DFT results

Within PET-OMAD-S (machine-learned potential), Ti (titanium) in #191 is found to have a min. optical phonon freq. at Γ (imag. as negative) of 109.2 1/cm.